* a 4-atom Cu cluster on Si(111), with one CH3 on each top Si atom, lowest form found, unreacted with the surface: r2SCAN+rVV10 (remark: this method missed its lab check; an atom lies within the surface; may include a change of the surface itself; includes the cost of raising sunken adatoms to the surface) single-atom removal energy, referenced to an isolated adatom on the surface 0.56 eV